monoclinic HfO2 (P21/c), La on Hf's site next to Nb on Hf's site, charge +2, spin 1, about C1 symmetry, nucleus: O with 2 Hf at 2.04 to 2.09 Å, 1 O at 2.09 Å and 1 La at 2.35 Å, 6.05 Å from the atom with the most spin / HSE / oxygen-17 hyperfine interaction tensor eigenvalue closest to zero 8.57 MHz / principal component of A(¹⁷O) with the second-largest magnitude 9.27 MHz / principal component of A(¹⁷O) with the largest absolute value -106 MHz / core correction A_1c to the ¹⁷O Fermi-contact hyperfine coupling 32.9 MHz